First-principles data

At the r²SCAN+rVV10 level, tetragonal TaNbSe (P4/nmm) shows a Ta 5d electron count per atom (filled states) of 4.0, a centroid of the occupied Ta 5d PDOS (EF = 0) of -2.23 eV, a Nb 4d electron count per atom (filled states) of 4.3, a centroid of the occupied Nb 4d PDOS (EF = 0) of -2.93 eV, a Se 4p electron count per atom (filled states) of 4.3 and a centroid of the occupied Se 4p PDOS (EF = 0) of -4.89 eV.
At the r2SCAN level, tetragonal MgTiSn₄ (I4/mcm) shows a Ti 3d electron count per atom (filled states) of 3.1, a centroid of the occupied Ti 3d PDOS (EF = 0) of -1.20 eV, a Sn 5s electron count per atom (filled states) of 1.6, a centroid of the occupied Sn 5s PDOS (EF = 0) of -6.88 eV, a Sn 5p electron count per atom (filled states) of 2.7 and a centroid of the occupied Sn 5p PDOS (EF = 0) of -2.70 eV.
According to r2SCAN, LaMgSiH (P4/nmm) has a H 1s electron count per atom (filled states) of 1.1 and a centroid of the occupied H 1s PDOS (EF = 0) of -4.62 eV.
At the r2SCAN level, hexagonal Ga₂(SeO₃)₃ (P6₃/m) shows an O 2p electron count per atom (filled states) of 4.8 and a barycentre of the filled part of the O 2p band referenced to the valence band edge Ev of -2.45 eV.
According to r2SCAN, orthorhombic CrCo₅Al₆ (Cmmm) has a Cr 3d electron count per atom (filled states) of 5.2, a centroid of the occupied Cr 3d PDOS (EF = 0) of -2.53 eV, a Co 3d electron count per atom (filled states) of 8.1, a centroid of the occupied Co 3d PDOS (EF = 0) of -2.04 eV, an Al 3p electron count per atom (filled states) of 2.3 and a centroid of the occupied Al 3p PDOS (EF = 0) of -4.32 eV.
According to r2SCAN, tetragonal FeNi₆Cu (P4/mmm) has a Fe 3d electron count per atom (filled states) of 6.6, a centroid of the occupied Fe 3d PDOS (EF = 0) of -3.58 eV, a Ni 3d electron count per atom (filled states) of 8.8, a centroid of the occupied Ni 3d PDOS (EF = 0) of -2.19 eV, a Cu 3d electron count per atom (filled states) of 9.7 and a centroid of the occupied Cu 3d PDOS (EF = 0) of -3.06 eV.
At the r2SCAN level, cubic TiPtZnAl (F-43m) shows an Al 3p electron count per atom (filled states) of 2.9 and a centroid of the occupied Al 3p PDOS (EF = 0) of -4.37 eV.
According to r²SCAN+rVV10, monoclinic C₂H₄N₈O₂Zn (C2/c) has a Zn 3d electron count per atom (filled states) of 10, a barycentre of the filled part of the Zn 3d band referenced to the valence band edge Ev of -3.61 eV, a C 2p electron count per atom (filled states) of 2.5, a barycentre of the filled part of the C 2p band referenced to the valence band edge Ev of -5.70 eV, an O 2p electron count per atom (filled states) of 5.1 and a barycentre of the filled part of the O 2p band referenced to the valence band edge Ev of -3.44 eV.
At the r²SCAN+rVV10 level, BaAg2SnTeS3 (P1) shows a Sn 5p electron count per atom (filled states) of 2.1, a Te 5s electron count per atom (filled states) of 1.8, a barycentre of the filled part of the Te 5s band referenced to the valence band edge Ev of -11.53 eV, a Te 5p electron count per atom (filled states) of 4.7, a barycentre of the filled part of the Te 5p band referenced to the valence band edge Ev of -2.94 eV and a S 3p electron count per atom (filled states) of 4.9.
At the r2SCAN level, triclinic PbZnBP₂O₉ (P-1) shows a Pb 6s electron count per atom (filled states) of 1.9, a barycentre of the filled part of the Pb 6s band referenced to the valence band edge Ev of -4.89 eV, a Pb 6p electron count per atom (filled states) of 0.8, a barycentre of the filled part of the Pb 6p band referenced to the valence band edge Ev of -3.40 eV, a Zn 3d electron count per atom (filled states) of 9.9 and a barycentre of the filled part of the Zn 3d band referenced to the valence band edge Ev of -3.78 eV.
According to r²SCAN+U, triclinic Mg₃Ti₄(PO₄)₆ (P-1) has a Ti 3d electron count per atom (filled states) of 2.1, a barycentre of the filled part of the Ti 3d band referenced to the valence band edge Ev of -3.34 eV, a P 3p electron count per atom (filled states) of 1.0, a barycentre of the filled part of the P 3p band referenced to the valence band edge Ev of -7.53 eV, an O 2p electron count per atom (filled states) of 5.1 and a barycentre of the filled part of the O 2p band referenced to the valence band edge Ev of -5.23 eV.
According to r2SCAN, monoclinic La₂Bi₂O₇ (P2₁) has a Bi 6p electron count per atom (filled states) of 1.2, a barycentre of the filled part of the Bi 6p band referenced to the valence band edge Ev of -4.35 eV, an O 2p electron count per atom (filled states) of 4.9 and a barycentre of the filled part of the O 2p band referenced to the valence band edge Ev of -2.73 eV.
At the r2SCAN level, ScHfIn6 (P4/mmm) shows an In 5p electron count per atom (filled states) of 2.1 and a centroid of the occupied In 5p PDOS (EF = 0) of -3.83 eV.
According to r2SCAN, tetragonal Ca₅Ga₂Si (I4/mcm) has a Ga 4s electron count per atom (filled states) of 1.5, a centroid of the occupied Ga 4s PDOS (EF = 0) of -5.99 eV, a Ga 4p electron count per atom (filled states) of 3.2, a centroid of the occupied Ga 4p PDOS (EF = 0) of -1.40 eV, a Si 3p electron count per atom (filled states) of 4.2 and a centroid of the occupied Si 3p PDOS (EF = 0) of -1.52 eV.
According to r2SCAN, monoclinic Lu₂WO₆ (C2/c) has an O 2p electron count per atom (filled states) of 4.9 and a barycentre of the filled part of the O 2p band referenced to the valence band edge Ev of -3.15 eV.
According to r²SCAN+rVV10, orthorhombic Rb₂CdInBr₅ (Cmc2₁) has a Rb 4p electron count per atom (filled states) of 6.0, a barycentre of the filled part of the Rb 4p band referenced to the valence band edge Ev of -10.47 eV, a Cd 4d electron count per atom (filled states) of 10, a barycentre of the filled part of the Cd 4d band referenced to the valence band edge Ev of -8.27 eV, an In 5s electron count per atom (filled states) of 1.9 and a barycentre of the filled part of the In 5s band referenced to the valence band edge Ev of -2.59 eV.